{"compound": "rutile TiO₂", "method": "PBE+D3", "remark": "of the electrons alone, at long wavelengths", "refractive index": 2.80, "optical anisotropy Δn": 0.253, "lab value": "refractive index = 2.7 (rutile, in air), size of the birefringence = 0.287 (rutile, at 589 nm)"}
{"compound": "B1 MgS", "method": "PBEsol", "remark": "of the electrons alone, at long wavelengths", "refractive index": 2.35, "optical anisotropy Δn": 0.000, "lab value": "refractive index = 2.268 (at 589 nm, 298 K)"}
{"compound": "rock-salt RbBr", "space_group": "Fm3̄m", "method": "RPBE", "remark": "of the electrons alone, at long wavelengths", "refractive index": 1.52, "optical anisotropy Δn": 0.000, "lab value": "refractive index = 1.56 (at 488 nm)"}
{"compound": "Ca2MgSi2O7", "space_group": "P-421m", "system": "on the r2SCAN+rVV10 structure", "method": "r²SCAN", "remark": "of the electrons alone, at long wavelengths", "refractive index": 1.66, "optical anisotropy Δn": 0.00819, "lab value": "refractive index = 1.63 (akermanite, at 589 nm, single value for birefringent crystal), size of the birefringence = 0.006 (åkermanite)"}
{"compound": "rock-salt SrS", "space_group": "Fm-3m", "system": "on the r2SCAN+rVV10 structure", "method": "r²SCAN", "remark": "of the electrons alone, at long wavelengths", "refractive index": 2.07, "optical anisotropy Δn": 0.000, "lab value": "refractive index = 2.11 (at 590 nm)"}
{"compound": "rock-salt PbTe", "space_group": "Fm3̄m", "method": "RPBE", "remark": "of the electrons alone, at long wavelengths", "refractive index": 4.89, "optical anisotropy Δn": 0.000, "lab value": "refractive index = 5.67 (n_infinity, electronic long-wavelength limit)"}
{"compound": "ReO3-type ScF₃", "method": "LDA", "remark": "of the electrons alone, at long wavelengths", "refractive index": 1.51, "optical anisotropy Δn": 0.000, "lab value": "refractive index = 1.401 (at 589 nm, only one index listed)"}
{"compound": "gallium nitride (GaN)", "system": "r2SCAN-optimized structure", "method": "r2SCAN with independent particles and r2SCAN's gap, at 589 nm", "refractive index": 2.45, "optical anisotropy Δn": 0.0359, "lab value": "refractive index = 2.35 (wurtzite, at 1000 nm)"}